{"compound": "amorphous In-Ga-Zn-O (In:Ga:Zn = 1:4:1)", "system": "O atom (bonded to 3 Ga at 1.90 to 1.95 Å), defect-free, quenched sample 7", "method": "r2SCAN meta-GGA", "remark": "such values missed their lab check; a learned potential made the glass", "nuclear quadrupole coupling constant C_Q of ¹⁷O [MHz]": 6.08, "quadrupolar asymmetry": 0.62}
{"compound": "Si2H6 on the clean Ti-terminated TiN(111) surface", "system": "coverage 1.08 per nm², intact", "method": "r2SCAN+rVV10", "remark": "the slab's magnetism is unchecked; the slab's magnetism is probably much exaggerated; at best metastable, as a reacted form is lower in r2SCAN+rVV10; some Bader basins are ill defined", "q_ads (Bader, net) [e]": -1.19}
{"compound": "bare Pnma-NiSi(010) (shortest cell edge along b)", "system": "N atom (bonded to 2 C and Hf, and to Ni of the surface) of intact adsorbed Hf(NEtMe)4, coverage 0.44 per nm²", "method": "r2SCAN+rVV10", "remark": "the thin slab distorts; the surface is metastable, as it has a lower form", "N-C bond length (min) [angstrom]": 1.48, "longest N–C bond length [angstrom]": 1.49, "length of the N–Hf bond [angstrom]": 2.14, "N–Ni(surf) bond length [angstrom]": 2.06, "vertical position with respect to the top non-H surface atom prior to adsorption [angstrom]": 2.5}
{"compound": "clean Mo(110) surface", "system": "C atom (bonded to 3 F, and to Mo of the surface) of intact adsorbed CF3, coverage 0.89 per nm²", "method": "r2SCAN on r2SCAN+rVV10 geometries", "Bader charge on C in the ground state [e]": 1.30, "Q_Bader of C (final state, incl. core-hole charge) [e]": 0.65, "adsorbate Bader electron gain in the core-hole state (overstates charge transfer)": 0.68}